DFT results

| compound | symmetry | case | functional | remark | result |
|---|---|---|---|---|---|
| m-HfO$_{2}$ | - | W interstitial, net spin 1 μB at charge +5 and 0 μB at charge +4 | DD-r2SCAN | the spin is unsure; an unsure charge correction; the host also self-traps holes; such barriers missed their lab check, and real ones can be far lower | ΔE$_{b}$ for hole capture, q = +4 (classical, from potential energy curves along the configuration coordinate) 0.67 eV; Marcus barrier for valence-band hole capture by the +4 charge state 0.61 eV |
| AuAl$_{2}$ | Fm$\bar{3}$m | vacancy-mediated Pt diffusion, starting from Pt on Al's site and a vacancy of Al, whose lowest pair has Pt moved to Au's site | PBEsol on r2SCAN geometries | the same calculation in r2SCAN missed its lab check | extrinsic diffusion activation energy (fixed vacancy concentration) 0.73 eV |
| hydroxylated h-La$_{2}$O$_{3}$(0001) with 10.0 OH nm⁻² | - | surface O atom (bonded to 3 La, and to Zr of the adsorbate; 0.1 Å below the adsorbate-free surface's top heavy atom) beside the adsorbed product of the step O-H* + O-Zr(C5H5)(NMe2)2* → (O)2Zr(C5H5)(NMe2)* + HNMe2 (earlier: ZrCp(NMe2)3 binds at O-H and loses NMe2 as HNMe2), coverage 0.83 per nm² | r2SCAN ΔSCF on r2SCAN+rVV10 geometries | its lab check passed, but had no case like this; one of several forms of this termination; the surface is metastable, as it has a lower form; the substrate's O line converged slowly; the product may have lower forms; a little less sure, as it converged slowly | XPS chemical shift of O 1s from the substrate component 0.57 eV; O 1s final-state shift vs. the substrate line 0.17 eV |
| Al diffusion along the coincidence interface of Cu(111) with two sheets of 2H-MoS2 | - | matched at 19:12 surface cells, rotated by 6.6°, MoS2 strained by -0.2% and -0.2% | r2SCAN+rVV10 | the same calculation in r2SCAN missed its lab check; an idealized interface | vacancy-mediated migration barrier of substitutional Al on Cu sites along [$\bar{1}$01], as an Al–vacancy pair 1.28 eV; vacancy-mediated migration barrier of substitutional Al on Cu sites along [1$\bar{2}$1], as an Al–vacancy pair 1.28 eV |